DFT results

When the (11-20) surface of Hg2SSe (P3m1) (8.7 Å film) is calculated with HSEsol, the calculated smallest direct gap is 1.565 eV. We ran PBE on rock-salt hafnium nitride (Fm$\bar{3}$m) and found that its a-axis lattice constant is 4.542 Å. In experiments on it, a = 4.518 Å (fcc). We ran PBE on Mg$_4$PbCaS$_6$O$_{24}$ (P$\bar{3}$) and found that its calculated bandgap energy is 4.90 eV. When InGa4PAs4 (Cm) is calculated with PBE, the E$_f$ is -0.32 eV atom⁻¹. When Sb incorporated on the W sublattice in ordered W$_{0.5}$Mo$_{0.5}$N (P6$_3$/mmc) (12.5% Sb) is calculated with PBE, the average DOS within approximately ±0.4 eV of the Fermi level is 0.403 states/eV per atom. We ran AM05 on Nb incorporated on the Te sublattice in ZrLi$_2$TeO$_6$ (R3) (1 in 4) and found that its net magnetic moment of the simulation cell (spin only) is 0.996 Bohr magnetons and its maximum local spin moment is 0.137 Bohr magnetons. When a neutral In antisite on the Au site (next to 3 Ag, 6 Au and 2 In) in InAgAu$_3$ (P3m1) (30-atom cell) is calculated with LDA, the average DOS within approximately ±0.4 eV of the Fermi level is 0.323 states/eV per atom. When Re substituting for Ta in TaMoS4 (P-6m2) (1 in 4) is calculated with r2SCAN, the average DOS within approximately ±0.4 eV of the Fermi level is 0.143 states/eV per atom. When a neutral C vacancy in Zr2CS MAX phase (P63/mmc) (32-atom cell, from the pure elements) is calculated with PBEsol, the energy of formation is 3.08 eV. We ran PBE on the chalcopyrite copper indium sulfide(110) surface (3.9 Å film) and found that its γ$_{surf}$ is 0.32 J m-2. We ran PBEsol on the C11b molybdenum digermanide(001) surface (8.2 Å film) and found that its work function φ is 4.46 eV. When the CuPt-ordered GaP$_{0.5}$As$_{0.5}$(11$\bar{2}$0) surface (R3m) (7.8 Å film) is calculated with SCAN (remark: doubtful: it includes the strain energy of another functional's geometry), the γ$_{surf}$ is 0.79 J m-2.